Simulation summary

Task: estimate the r²SCAN+rVV10 result for the reaction C3H7* → H* + C3H6(g) (β-hydride elimination; the group's β H atom goes to the Si atom that bore the alkyl) at the two atoms of one dimer (Si-C3H7 and Si-H) on Si(001)-(2×1), bare except at the reaction site (2.36 nm² cell).
Answer: length of the new H-Si bond in the product 1.49 Å